Computed values

crystal	case	functional	remark	electron spin dipole-dipole part of the fine-structure parameter D [MHz]	absolute value of the rhombic ZFS parameter E (spin-spin part) [MHz]
4H-silicon carbide	Mg substitutional on Si next to a P substitutional on Si (MgSi–PSi), 4H, charge state +1, S = 1, kk configuration on the Si sublattice, approx. C1 symmetry	HSE06 hybrid DFT	such values missed their lab check; not corrected for spin contamination; D's sign means little	-1585	477